Simulation summary

Crystal & Functional & Remark & Formation energy referenced to gas-phase CH$_{4}$ and H$_{2}$ [eV] \\
\hline
CH$_{3}$CH_ads on ruthenium (0001) & rev-vdW-DF2 & this method missed its lab check & 0.91 \\